Calculated properties

Q: What does transition-state theory on ωB97M-V//r²SCAN+rVV10 give for bis(cyclopentadienyl)dimethylhafnium adsorbed on a full inhibitor layer of (dimethylamino)trimethylsilane (bound by SiMe3(NMe2) + H* → SiC3H9* + C2H7N; 2.8 per nm²), less one molecule per cell, on OH-terminated amorphous SiO$_{2}$ (4.1 OH nm⁻²) (1.45 nm² supercell) (remark: not checked against measurements; one patch of a glass that a learned potential made; the slab has a lower form; with estimated vibrations)?
A: The molecular desorption activation energy from the local Arrhenius slope at 250 °C is 0.77 eV, the log10 of the molecular desorption rate constant in s⁻¹ at 150 °C is 8.6, the log10 of the molecular desorption rate constant in s⁻¹ at 250 °C is 10.3 and the log10 of the molecular desorption rate constant in s⁻¹ at 350 °C is 11.5.

Task: estimate the transition-state theory on r²SCAN+rVV10 result for bis(ethylcyclopentadienyl)ruthenium adsorbed on a full inhibitor layer of aniline (bound by aniline + OH* → C6H6N* + H2O; 3.9 per nm²), less one molecule per cell, on OH-terminated amorphous Ta$_{2}$O$_{5}$ (4.7 OH nm⁻²) (1.27 nm² supercell) (remark: not checked against measurements; crowded by its periodic images; one patch of a glass that a learned potential made; the slab has a lower form; with estimated vibrations).
Answer: molecular desorption activation energy from the local Arrhenius slope at 250 °C 0.64 eV, log10 of the pre-exponential for desorption of the adsorbed molecule without reaction, in s⁻¹, at 250 °C 18.2, log10 of the molecular desorption rate constant in s⁻¹ at 150 °C 10.6, log10 of the molecular desorption rate constant in s⁻¹ at 250 °C 12.1 and log10 of the molecular desorption rate constant in s⁻¹ at 350 °C 13.1

Q: What does transition-state theory on ωB97M-V//r²SCAN+rVV10 give for MoO2Cl2 adsorbed on a full inhibitor layer of HCOOH (bound by HCOOH + OH* → CHO2* + H2O; 4.5 per nm²), less one molecule per cell, on amorphous Al2O3 with 7.2 OH per nm² (1.11 nm² cell) (remark: not checked against measurements; one patch of a glass that a learned potential made; the slab has a lower form; with estimated vibrations)?
A: The molecular desorption activation energy from the local Arrhenius slope at 400 °C is 0.73 eV, the log10 of the molecular desorption rate constant in s⁻¹ at 250 °C is 10.2, the log10 of the molecular desorption rate constant in s⁻¹ at 400 °C is 11.8 and the log10 of the molecular desorption rate constant in s⁻¹ at 550 °C is 12.8.

Q: What does transition-state theory on optB88-vdW//r²SCAN+rVV10 give for tricarbonyl(2,3-dimethylbutadiene)ruthenium adsorbed on OH-terminated amorphous HfO$_{2}$ (6.7 OH nm⁻²) (1.19 nm² supercell) (remark: not checked against measurements; one patch of a glass that a learned potential made)?
A: The molecular desorption activation energy from the local Arrhenius slope at 250 °C is 1.08 eV, the log10 of the molecular desorption rate constant in s⁻¹ at 150 °C is 5.4, the log10 of the molecular desorption rate constant in s⁻¹ at 250 °C is 7.9, the log10 of the molecular desorption rate constant in s⁻¹ at 350 °C is 9.6 and the log10 of the molecular desorption rate constant in s⁻¹ at 450 °C is 10.7.

Task: estimate the transition-state theory on optB88-vdW//r²SCAN+rVV10 result for (cyclopentadienyl)tris(dimethylamido)hafnium adsorbed on a full inhibitor layer of CF3COOH (bound by CF3COOH → C2O2F3* + ½ H2; 6.3 per nm²) on Ru(0001) (clean surface) (1.57 nm² supercell) (remark: not checked against measurements; the adsorbed precursor is ionized, so this holds only at about one per cell; with estimated vibrations).
Answer: molecular desorption activation energy from the local Arrhenius slope at 250 °C 0.98 eV, log10 of the molecular desorption rate constant in s⁻¹ at 150 °C 7.4, log10 of the molecular desorption rate constant in s⁻¹ at 250 °C 9.6 and log10 of the molecular desorption rate constant in s⁻¹ at 350 °C 11.1

Q: What does transition-state theory on optB88-vdW//r²SCAN+rVV10 give for tricarbonyl(trimethylenemethane)ruthenium adsorbed on a full inhibitor layer of trichloro(propyl)silane (bound by Si(nPr)Cl3 → SiC3H7Cl2* + Cl*; 2.0 per nm²), less one molecule per cell, on Cu(111) (clean surface) (1.48 nm² supercell) (remark: not checked against measurements; with estimated vibrations)?
A: The molecular desorption activation energy from the local Arrhenius slope at 250 °C is 0.68 eV, the log10 of the molecular desorption rate constant in s⁻¹ at 150 °C is 9.5, the log10 of the molecular desorption rate constant in s⁻¹ at 250 °C is 11.1 and the log10 of the molecular desorption rate constant in s⁻¹ at 350 °C is 12.1.

Task: estimate the transition-state theory on optB88-vdW//r²SCAN+rVV10 result for tetrakis(dimethylamido)hafnium adsorbed on a-Si$_{2}$N$_{2}$O surface with 1.7 NH$_{2}$ nm⁻², 3.4 OH nm⁻² and 3.4 NH nm⁻² (1.18 nm² supercell) (remark: not checked against measurements; crowded by its periodic images; one patch of a glass that a learned potential made; the adsorbed molecule has a nearly broken bond; the slab has a lower form).
Answer: molecular desorption activation energy from the local Arrhenius slope at 250 °C 1.31 eV, log10 of the molecular desorption rate constant in s⁻¹ at 150 °C 8.8 and log10 of the molecular desorption rate constant in s⁻¹ at 250 °C 11.8

Task: estimate the transition-state theory on r²SCAN+rVV10 result for tricarbonyl(trimethylenemethane)ruthenium adsorbed on a full inhibitor layer of 3-hexyne (bound by hexyne + H* → C6H11*; 2.7 per nm²), less one molecule per cell, on amorphous MoO3 with 4.1 OH per nm² (a model of molybdenum's native oxide) (1.46 nm² cell) (remark: not checked against measurements; one patch of a glass that a learned potential made; with estimated vibrations).
Answer: molecular desorption activation energy from the local Arrhenius slope at 250 °C 0.68 eV, log10 of the pre-exponential for desorption of the adsorbed molecule without reaction, in s⁻¹, at 250 °C 17.6, log10 of the molecular desorption rate constant in s⁻¹ at 150 °C 9.4, log10 of the molecular desorption rate constant in s⁻¹ at 250 °C 11.0 and log10 of the molecular desorption rate constant in s⁻¹ at 350 °C 12.0